First-principles data

Calculations on the (0001) surface of Ru4Co (R-3m) (10.6 Å film) with DFT-r2SCAN (remark: doubtful) yield a largest spin moment on one atom of 1.961 μB.
With DFT-PBEsol, we obtain for Co substituting for Sn in alpha-Sn (Fd-3m) (1 in 32) a largest spin moment on one atom of 0.975 μB.